Simulation summary

HCHO(ads) → HCO(ads) + H(ads) on Mo(110) at a F precoverage of 10.7 nm⁻², periodic surface cell of 1.12 square nanometres by rev-vdW-DF2 (remark: this method missed its lab check on clean surfaces' barriers; the layer has a lower arrangement that the search missed; the layer rearranges into a higher form than its reference, and a lower one may exist) -> ΔΔE_TS (covered − clean, each vs. gas phase) 0.36 eV